Formula; Space group; Theory; Remark; Result
C12H12BrPS; P-1; r2SCAN with spin–orbit coupling; -; "spin splitting of the valence band 0.00 meV; spin-splitting parameter α of the valence band 0.00 eV Å; conduction-band spin splitting Δc 0.00 meV; conduction band spin splitting parameter αc 0.00 eV Å"
Zr3AuIn2; P4/mmm; DFT-r2SCAN; -; "L* value 73; CIELAB a* (+ red, − green) 2; CIELAB b* 1; C* (CIELAB color) 2"
Bi(TeO3)F; Pca21; r2SCAN shifted to the HSE06 gap; -; "lowest photon energy with direct absorption coefficient α_dir ≥ 1 μm⁻¹ 4.56 eV; calculated optical absorption onset relative to Eg 0.00 eV; lowest photon energy with direct absorption coefficient α_dir ≥ 10 μm⁻¹ 5.05 eV; direct optical absorption coefficient α at λ = 589 nm 0.00 per μm; ideal PCE at 0.5 μm absorber thickness (direct transitions only) 0.0 %"
Nb5Te4; I4/m; DFT-r2SCAN; metallic, and in good metals electrons carry most of the heat; "Pugh's ratio B/G 1.96; longitudinal wave velocity 4.08 km/s; transverse speed of sound 2.25 km/s; average sound velocity 2.51 km/s; Debye temperature θD 266 K; glass limit of κ_lat 0.61 W/m·K"
Rb2Nb2P2S11; P21/m; r2SCAN+rVV10 shifted to the HSE06 gap; -; "calculated optical absorption onset relative to Eg 0.66 eV; lowest photon energy with direct absorption coefficient α_dir ≥ 10 μm⁻¹ 3.14 eV; direct optical absorption coefficient α at λ = 589 nm 0.00 per μm; ideal PCE at 0.5 μm absorber thickness (direct transitions only) 8.4 %"
C8H8ClN3S; P-1; r2SCAN+rVV10; -; "nearest-neighbour bond length d(H–N) 1.01 Å; nearest-neighbour bond length d(C–H) 1.08 Å; nearest-neighbour bond length d(C–N) 1.29 Å; C–C nearest-neighbor distance 1.38 Å; nearest-neighbour bond length d(C–S) 1.70 Å; nearest-neighbour bond length d(C–Cl) 1.74 Å"
Li4PbO4; Cmcm; DFT-r2SCAN; -; compression modulus 74 GPa
Ag7Ga; Fm-3m; DFT-r2SCAN; -; "unscreened plasma energy of the conduction electrons 7.13 eV; −Re(ε)/Im(ε) at a wavelength of 633 nm 2.4; solar absorptance at zero transmittance 15 %; visible light transmittance of a 10 nm film 37 %; average interband ε₂ between 800 and 2500 nm 38"
SrPt2Bi2; P4/nmm; r2SCAN+rVV10; -; electronic DOS at the Fermi energy 0.50 per eV per atom
Cd2ZnTeO6; R3; r2SCAN shifted to the HSE06 gap; -; "real part of the refractive index at 589 nm with the electric field perpendicular to c 2.09; refractive index nc at 589 nm 2.06"
vacancy-ordered double perovskite cesium hexachlorotungstate(IV); -; r2SCAN+U+rVV10; -; largest on-site spin moment (sphere-integrated) 1.27 μB
AgCuNi2F8; Cmmm; DFT-HSE06; -; calculated electronic band gap 0.60 eV